tetragonal Ba2O (space group P4/nmm, No. 129); r2SCAN+SOC; volume 42 Å³/atom
tetragonal LiTiPtGa (space group P4/nmm, No. 129); DFT-PBEsol; volume 15 Å³/atom